Computed values

## Ti4WC5 (I4/m, no. 87)
PET-OMAD-S (machine-learned potential) results
remark: without LO-TO splitting
top zone-centre optical mode: 676 cm-1